First-principles data

* potassium yttrium niobium oxide KY2NbO6 in R3: PBEsol electron band mass 3.65 m0
* HfTaNb2Ge2 in I4mm: PET-MAD-S 1.6 (machine-learned potential) single-crystal elastic constant C11 181.1 GPa, single-crystal elastic constant C12 185.3 GPa, single-crystal elastic constant C13 90.44 GPa, single-crystal elastic constant C33 342.2 GPa, single-crystal elastic constant C44 59.77 GPa
* AuCd-type MoPt, uniaxially strained by +1% along [001]: HSE06 computed electronic band gap 0.00 eV
* tin(IV) selenide in R-3m: DD-r²SCANH computed electronic band gap 1.18 eV [measured: SnSe2 (trigonal, P-3m1): band gap = 0.97 eV]
* Nb2Ti2C3 in R3m: PBEsol enthalpy of formation -0.71 eV/atom
* magnesium lead tin sulfide MgPb3SnS5 in R3m, uniaxially strained by -2.4% along [0001]: PBEsol energy difference ΔE with respect to the unstrained lattice 2.565 meV per atom, uniaxial stress (tension positive) -1.421 GPa
* TaVSi2P2 in P4mm: HSE06 V/N 13.9 Å³/atom
* double perovskite MgLa2GeO6, uniaxially strained by +2% along [11-20]: HSE12+SOC V/N 11.7 Å³/atom